Computed values

- Pm-3m SrTl(111) on P63/mmc Ru(0001): r²SCAN+rVV10 work of separation 2.56 J/m2, minimum distance across the interface d_min 2.73 angstrom, contact potential difference Φ(SrTl) − Φ(Ru) -1.56 eV
- Ra (110)/α-W (110) junction, lattice match 2: r²SCAN+rVV10 work of separation 1.71 J/m2, minimum distance across the interface d_min 3.12 angstrom, contact potential difference Φ(Ra) − Φ(W) -2.61 eV
- NaLuS₂ (0001)/hexagonal BN (0001) junction: r²SCAN+rVV10 work of separation 0.295 J/m2, minimum distance across the interface d_min 2.69 angstrom, interface dipole potential -0.0766 eV
- RhTe (101̄1)/cubic TaN (100) junction: r²SCAN+rVV10 work of separation 1.44 J/m2, minimum distance across the interface d_min 2.04 angstrom, contact potential difference Φ(RhTe) − Φ(TaN) 1.58 eV
- Nb (110)/Y₂SiO₅ (201̄) junction: r²SCAN+rVV10 (remark: this method failed a lab check: work of separation) work of separation 1.66 J/m2
- Fm-3m Au(111) on Cmcm La3TaO7(110): r²SCAN+rVV10 (remark: this method failed a lab check: work of separation) work of separation 0.759 J/m2
- ScB₂ (112̄0)/Y₃GaO₆ (110) junction: r²SCAN+rVV10 (remark: this method failed a lab check: work of separation) work of separation 2.71 J/m2
- Fd-3m Ti2C(100) on Pnma NiSi(111): r²SCAN+rVV10 work of separation 3.47 J/m2, minimum distance across the interface d_min 1.87 angstrom, contact potential difference Φ(Ti₂C) − Φ(NiSi) -0.687 eV